[optB88-vdW on rev-vdW-DF2 geometries] bare Cu(111) substrate, ordered monolayer of the thiol C11H24S (R-SH → RS* + ½ H2, R = undecyl), packing density 3.64 molecules/nm², 1 per supercell (remark: not checked against measurements; without the metal adatoms that real thiolates bind): SAM formation energy per molecule vs the unfunctionalized surface and gas-phase precursor (negative if exothermic) = -2.34 eV